Computed values

- pristine GaN(101̄0), surface Ga atom (bonded to 3 N, and to C of the adsorbate; 0.1 Å above the adsorbate-free surface's top heavy atom; one of 2 alike) beside reacted AlMe3 (split into CH3Al (on Ga and N) and 2 × CH3 (on Ga)), at a coverage of 1.01/nm²: r²SCAN ΔSCF on r²SCAN+rVV10 geometries (remark: its lab check passed, but had no case like this; its calibration, in a metal, may not carry over; other products may be lower) core-level Ga 2p3/2 binding energy (from the vacuum level of the adsorbate-free surface, calibrated to one measured line) 1121.59 eV